{"formula": "GaB3As3Sb", "sg": "Cm", "xc": "PBEsol", "softest optical mode frequency at q = 0 (negative if unstable) [cm⁻¹]": 50.37}
{"formula": "RbCu₃SSe", "sg": "P3m1", "xc": "PBEsol", "B0 [GPa]": 19}